## amorphous phase of In-Ga-Zn-O with 2:1:1 cation stoichiometry, Ga atom (bonded to 4 O; 2.61 Å from the defect) at an O vacancy holding two H (charge 0; as two H on metals; the missing O was bonded to 2 Ga and 1 Zn; nearest metals Ga at 1.9 Å, Zn at 1.9 Å, Ga at 2.2 Å, Ga at 2.8 Å and In at 3.6 Å)
HSE06 on r2SCAN geometries results
remark: such values missed their lab check; a learned potential made the glass; includes a lasting rearrangement of the glass; the sign means little, as η is near 1
quadrupole coupling C_Q of ⁷¹Ga: 16.3 MHz

## transfer of one chlorine atom from adsorbed Al(CH3CH(CH2)CH3)Cl2 to the Al/Ni-terminated NiAl(110) surface leaving adsorbed Al(CH3CH(CH2)CH3)Cl
harmonic transition-state theory on RPBE//rev-vdW-DF2 results
log10 of the forward rate constant in s⁻¹ (200 °C): 8.6
log10 of the forward rate constant in s⁻¹ (300 °C): 9.4
log10 of the forward rate constant in s⁻¹ (400 °C): 10.0
log10 of the backward rate constant in s⁻¹ (300 °C, per site at unit coverages): 11.4
log10 of the reaction probability per collision from the gas (300 °C): -5.3